Computed values

pristine copper (111) substrate, Si atom (in SiH; bonded to H, and to 4 Cu of the surface) of the adsorbed product of the step SiH2* → SiH* + H* (earlier: SiH4 dissociates at its bond to H, then the fragment gives H to the face), coverage 1.14 per nm² / RPBE ΔSCF on r2SCAN+rVV10 geometries (remark: not checked against measurements; the product may have lower forms) / Si 2p3/2 BE shift from Si with 4 bonded H neighbors in SiH4 vapor (WF of the adsorbate-free surface added): -3.53 eV
pristine tantalum (110) substrate, Si atom (in H2Si2; bonded to H and Si, and to 4 Ta of the surface; one of 2 alike) of reacted Si2H6 (split into H2Si2 (on Ta) and 4 × H (on Ta)), coverage 0.81 per nm² / r2SCAN ΔSCF on r2SCAN+rVV10 geometries (remark: not checked against measurements; other products may be lower) / Si 2p3/2 binding energy shift with respect to Si bound to 3 H and another Si in gaseous Si2H6 (adsorbate-free surface's work function added): -3.00 eV / Si 2p3/2 BE shift due to initial-state effects (reference: Si attached to 3 H and one other Si in an isolated Si2H6 molecule, after addition of the work function of the surface without adsorbate): 0.45 eV / final-state contribution ΔE_final to the Si 2p3/2 BE shift from Si bonded to 3 H and Si in gaseous Si2H6 (vacuum-referenced by adding the adsorbate-free surface's work function): -3.45 eV
Ge(100)-(2×1) with every dimer capped by one OH and one H, the OH groups aligned on one side of the row, Si atom (in C4H12NSi; bonded to 2 H and N, and to O of the surface) of the adsorbed product of the step O-H* + SiH2(NEt2)2 → O-SiH2(NEt2)* + HNEt2, coverage 0.78 per nm² / HSE06 ΔSCF on r2SCAN+rVV10 geometries (remark: not checked against measurements; the product may have lower forms) / Si 2p3/2 core-level binding-energy shift relative to Si bonded to 2 H and 2 N in gaseous SiH2(NEt2)2: -0.25 eV
bare cubic TaN(100), distorted, Si atom (bonded to 3 Cl, and to N of the surface) of intact adsorbed Si2Cl6, coverage 0.65 per nm² / PBEsol ΔSCF on r2SCAN+rVV10 geometries (remark: not checked against measurements; the thin slab distorts; the surface is metastable, as it has a lower form; partly dissociated, with a bond stretched by over 18%; the slab is probably too thin, so it may be 0.4 eV off) / Si 2p3/2 binding energy shift with respect to Si bound to 3 Cl and another Si in gaseous Si2Cl6 (adsorbate-free surface's work function added): -4.55 eV
0.25 ML O(hcp)/Ru(0001)-(2×2), Si atom (in C8H20N2Si; bonded to 2 N, and to O and Ru of the surface) of reacted SiH2(NHtBu)2 (split into C8H20N2Si (on O and Ru) and 2 × H (on Ru)), coverage 0.57 per nm² / r2SCAN ΔSCF on r2SCAN+rVV10 geometries (remark: not checked against measurements; other products may be lower) / core-level Si 2p3/2 binding-energy shift (relative to Si bonded to 2 H and 2 N in gaseous SiH2(NHtBu)2, after adding the adsorbate-free surface's work function): -0.52 eV / initial-state part of the Si 2p3/2 shift (relative to Si bonded to 2 H and 2 N in gaseous SiH2(NHtBu)2, after adding the adsorbate-free surface's work function): 1.97 eV / final-state (screening) part of the Si 2p3/2 shift (relative to Si bonded to 2 H and 2 N in gaseous SiH2(NHtBu)2, after adding the adsorbate-free surface's work function): -2.49 eV
(101)-oriented α-cristobalite SiO2 with a single-silanol surface concentration of 4.9 × 10¹⁴ cm⁻², Si atom (in C4H12NO3Si; bonded to 2 H and N, and to O of the surface) of the adsorbed product of the step O-SiH2(NEt2)* + O3 → O-SiH2(NEtCHMe-OOOH)* (earlier: SiH2(NEt2)2 binds at O-H and loses NEt2 as HNEt2), coverage 0.61 per nm² / PBEsol ΔSCF on r2SCAN+rVV10 geometries (remark: not checked against measurements; the product may have lower forms) / Si 2p3/2 core-level binding-energy shift relative to Si bonded to 2 H and 2 N in gaseous SiH2(NEt2)2: 1.08 eV
bare β-Si3N4(10-10), Si atom (in C3H9Si; bonded to 3 C, and to N of the surface) of reacted SiMe3Cl (split into C3H9Si (on N) and Cl (on Si)), coverage 0.76 per nm² / PBEsol ΔSCF on r2SCAN+rVV10 geometries (remark: not checked against measurements; other products may be lower) / Si 2p3/2 binding energy shift relative to Si bonded to 3 C and one Cl in gas-phase SiMe3Cl: -0.94 eV
unpassivated silicon (100) in the p(2×2) tilted-dimer structure, surface Si atom (bonded to 3 Si, and to Pt of the adsorbate; 0.2 Å below the adsorbate-free surface's top heavy atom) beside intact adsorbed Pt(MeCp)Me3, coverage 0.85 per nm² / HSE06 ΔSCF on r2SCAN+rVV10 geometries (remark: its lab check passed, but had no case like this; partly dissociated, with a bond stretched by over 18%; at best metastable, as a reacted form is lower) / Si 2p3/2 BE shift from the substrate signal: 0.55 eV
clean β-Ga2O3(010) surface, Si atom (in C3H9Si; bonded to 3 C, and to O of the surface) of reacted SiMe3Cl (split into C3H9Si (on O) and Cl (on Ga)), coverage 0.73 per nm² / r2SCAN ΔSCF on r2SCAN+rVV10 geometries (remark: not checked against measurements; the surface is metastable, as it has a lower form; other products may be lower) / Si 2p3/2 binding energy shift relative to Si bonded to 3 C and one Cl in gas-phase SiMe3Cl: -0.07 eV / ΔBE_initial(Si 2p3/2) vs. Si bonded to 3 C and Cl in gas-phase SiMe3Cl: 0.93 eV / ΔBE_FS(Si 2p3/2) vs. Si bonded to 3 C and Cl in gas-phase (CH3)3SiCl: -1.00 eV
amorphous InGaZnO4 with 6.9 OH per nm², Si atom (in C8H23N2Si; bonded to 2 H and 2 N, and to O of the surface) of reacted SiH2(NEt2)2 (turned into C8H23N2Si (with H from the slab, on Ga and O)), coverage 0.43 per nm² / PBEsol ΔSCF on r2SCAN+rVV10 geometries (remark: not checked against measurements; one small patch, and a learned potential made the glass; the surface is metastable, as it has a lower form; other products may be lower) / Si 2p3/2 core-level binding-energy shift relative to Si bonded to 2 H and 2 N in gaseous SiH2(NEt2)2: -0.09 eV
clean h-La2O3(0001) surface, Si atom (in SiH3; bonded to 3 H, and to 2 La of the surface) of reacted Si2H6 (split into SiH3 (on O) and SiH3 (on La)), coverage 0.83 per nm² / HSE06 ΔSCF on r2SCAN+rVV10 geometries (remark: not checked against measurements; other products may be lower; a little less sure, as it converged slowly) / Si 2p3/2 binding energy shift relative to Si bonded to 3 H and Si in gas-phase Si2H6: -2.77 eV
zinc-blende ZnS(110) with 1 H2S per top Zn (⅓ dissociated into SH and H), Si atom (in Cl5Si2; bonded to 3 Cl and Si) of the adsorbed product of the step S-H* + Si2Cl6 → S-Si(SiCl3)Cl2* + HCl (SiCl3 = trichlorosilyl), coverage 0.82 per nm² / PBEsol ΔSCF on r2SCAN+rVV10 geometries (remark: not checked against measurements; the surface is metastable, as it has a lower form; the product may have lower forms) / Si 2p3/2 binding energy shift relative to Si bonded to 3 Cl and Si in gas-phase Si2Cl6: -1.49 eV
fluorinated monoclinic HfO2(-111), with 18.3 F per nm², Si atom (bonded to H and 3 C) of intact adsorbed SiHMe3, coverage 0.76 per nm² / r2SCAN ΔSCF on r2SCAN+rVV10 geometries (remark: not checked against measurements; the surface is metastable, as it has a lower form; a bond of the surface opens) / core-level Si 2p3/2 binding-energy shift (relative to Si bonded to H and 3 C in gaseous SiHMe3): 0.43 eV / initial-state part of the Si 2p3/2 shift (relative to Si bonded to H and 3 C in gaseous SiHMe3): 1.58 eV / final-state (screening) part of the Si 2p3/2 shift (relative to Si bonded to H and 3 C in gaseous SiHMe3): -1.15 eV
pristine wurtzite ZnO(10-10), Si atom (in C4H12NSi; bonded to 2 H and N, and to O of the surface) of the adsorbed product of the step SiH2(NEt2)2 → SiH2(NEt2)* + NEt2*, coverage 0.75 per nm² / PBEsol ΔSCF on r2SCAN+rVV10 geometries (remark: not checked against measurements; the product may have lower forms) / Si 2p3/2 core-level binding-energy shift relative to Si bonded to 2 H and 2 N in gaseous SiH2(NEt2)2: 0.71 eV
bare AlN(10-10) surface, Si atom (in Cl2HSi; bonded to H and 2 Cl, and to N of the surface) of reacted SiHCl3 (split into Cl2HSi (on Al and N) and Cl (on Al)), coverage 1.08 per nm² / HSE06 ΔSCF on r2SCAN+rVV10 geometries (remark: not checked against measurements; other products may be lower) / EB(Si 2p3/2) − EB(Si 2p3/2 of gaseous SiHCl3, site bonded to H and 3 Cl): -1.98 eV
hydroxylated α-Al2O3(0001) termination with 15.3 μ-OH/nm², Si atom (in a molecule with no bond to the surface; bonded to 3 O and C) of intact adsorbed SiPh(OMe)3, coverage 0.73 per nm² / r2SCAN ΔSCF on r2SCAN+rVV10 geometries (remark: not checked against measurements) / ΔEB(Si 2p3/2) relative to Si bonded to 3 O and C in the free SiPh(OMe)3 molecule: -0.16 eV / initial-state part of the Si 2p3/2 shift (relative to Si bonded to 3 O and C in gaseous SiPh(OMe)3): 0.56 eV / final-state (screening) part of the Si 2p3/2 shift (relative to Si bonded to 3 O and C in gaseous SiPh(OMe)3): -0.72 eV
gaseous trisilylamine (SiH3(NSi2H6)), Si atom (bonded to 3 H and N; one of 3 alike), isolated molecule / CCSD(T) with a fixed core hole on r2SCAN+rVV10 geometries / Si 2p3/2 core-level shift with respect to Si bound to 4 H atoms in gaseous SiH4: 0.05 eV
pristine tungsten (110) substrate, Si atom (bonded to H and 3 N) of intact adsorbed SiH(NMe2)3, coverage 0.88 per nm² / PBEsol ΔSCF on r2SCAN+rVV10 geometries (remark: not checked against measurements; at best metastable, as a reacted form is lower) / core-level Si 2p3/2 binding-energy shift (relative to Si bonded to H and 3 N in gaseous SiH(NMe2)3, after adding the adsorbate-free surface's work function): 0.34 eV
fluorinated (001)-oriented m-ZrO2 slab with 7.5 bridge-bonded F atoms per nm², Si atom (in C3H9Si; bonded to 3 C, and to O of the surface) of reacted SiMe3Cl (split into C3H9Si (on O) and Cl (on Zr)), coverage 0.93 per nm² / r2SCAN ΔSCF on r2SCAN+rVV10 geometries (remark: not checked against measurements; other products may be lower) / Si 2p3/2 binding energy shift relative to Si bonded to 3 C and one Cl in gas-phase SiMe3Cl: -0.69 eV / ΔBE_initial(Si 2p3/2) vs. Si bonded to 3 C and Cl in gas-phase SiMe3Cl: 0.37 eV / ΔBE_FS(Si 2p3/2) vs. Si bonded to 3 C and Cl in gas-phase (CH3)3SiCl: -1.06 eV
pristine molybdenum (110) substrate, Si atom (bonded to 2 Cl, and to 3 Mo of the surface) of intact adsorbed SiCl2, coverage 0.89 per nm² / PBEsol ΔSCF on r2SCAN+rVV10 geometries (remark: not checked against measurements; at best metastable, as a reacted form is lower) / Si 2p3/2 BE shift from Si with 2 bonded Cl neighbors in SiCl2 vapor (WF of the adsorbate-free surface added): -4.31 eV
pristine titanium (0001) substrate, Si atom (in C5H14NSi; bonded to N and 3 C) of reacted SiMe3(NMe2) (split into C5H14NSi (on Ti) and H (on Ti)), coverage 0.84 per nm² / RPBE ΔSCF on r2SCAN+rVV10 geometries (remark: not checked against measurements; other products may be lower) / core-level Si 2p3/2 binding-energy shift (relative to Si bonded to N and 3 C in gaseous SiMe3(NMe2), after adding the adsorbate-free surface's work function): -0.13 eV